DFT results

Task: estimate the PBE result for TiV2NbO8 (No. 6).
Answer: ΔHf -2.55 eV per atom

Task: estimate the PBEsol result for Sn4Ge3Si3 (No. 160).
Answer: ΔHf 0.12 eV per atom

Q: What does r2SCAN give for TaRuCoAl (No. 99)?
A: The ΔHf is -0.48 eV per atom.

Q: What does LDA give for Pb4SSe3 (Imm2)?
A: The ΔHf is -0.40 eV per atom.

Q: What does LDA give for ScGe2SbSe5 (P3m1) (remark: doubtful: it includes the strain energy of another functional's geometry)?
A: The ΔHf is -0.63 eV per atom.

Q: What does WC give for YAg3 (No. 225)?
A: The ΔHf is -0.25 eV per atom.

Task: estimate the rev-vdW-DF2 result for Sn2CGe (No. 156).
Answer: ΔHf 0.59 eV per atom

Task: estimate the PBE result for CuCrOS (No. 6) (remark: doubtful: it includes the strain energy of another functional's geometry).
Answer: ΔHf -0.86 eV per atom

Q: What does MACE-MPA-0 (machine-learned potential) give for Heusler Ni2ZnGe?
A: The ΔHf is -0.23 eV per atom.

Task: estimate the PBE result for Ge4S2SeTe (No. 119).
Answer: ΔHf -0.12 eV per atom

Task: estimate the MACE-MPA-0 (machine-learned potential) result for CoPt2Cu (No. 47).
Answer: ΔHf -0.12 eV per atom

Task: estimate the LDA result for La2TiScO6 (No. 123).
Answer: ΔHf -3.69 eV per atom